Computed values

| crystal | symmetry | theory | D_calc [g/cm^3] | decomposition energy (negative if stable) [meV per atom] | cohesive energy per atom [eV per atom] | expt. |
|---|---|---|---|---|---|---|
| MgH2 | P-3m1 | r²SCAN+rVV10 | 1.27 | 77 | 2.36 | MgH2 (P42/mnm): cohesive energy 658.3 kJ/mol, or 2.274 eV per atom (enthalpy of atomisation at 298 K); MgH2 (tetragonal, P42/mnm): density 1.45 g/cm³ (298 K) |